Within r2SCAN, CaNi<sub>3</sub>Ge<sub>2</sub> (No. 194) is found to have a mean Bader basin volume (Ca) of 13.9 Å³, a mean Bader basin volume (Ni) of 13.5 Å³ and a mean Bader basin volume (Ge) of 19.3 Å³.
Within r2SCAN, TiNi<sub>4</sub>Pt (No. 216) is found to have a site moments (Ti) of -0.19 μB, a site moments (Ni) of 0.38 μB and a site moments (Pt) of 0.12 μB.
Within r2SCAN, KBeAlH<sub>6</sub> (No. 149) is found to have a volume of 10.6 Å³/atom.
Within r2SCAN+rVV10 shifted to the HSE06 gap, GdO(NO<sub>3</sub>) (No. 39) is found to have a refractive index at 589 nm (along a) of 1.88, a refractive index at 589 nm (along b) of 1.92 and a refractive index at 589 nm (along c) of 1.80.